At the r²SCAN on HSE06 geometries level, C replacing O next to Zr replacing Hf in baddeleyite-type hafnium dioxide (charge +1, spin 1/2, on the O site with 3 Hf at a mean 2.08 Å, about C1 symmetry, nucleus: Hf with 7 O at 2.05 to 2.24 Å, 2.99 Å from the atom with the most spin) (remark: the isotropic part lacks core polarization) shows an isotropic component of the ¹⁷⁷Hf hyperfine tensor of 7.12 MHz and a ¹⁷⁷Hf anisotropic hyperfine parameter b (A∥ = a + 2b) of 0.96 MHz.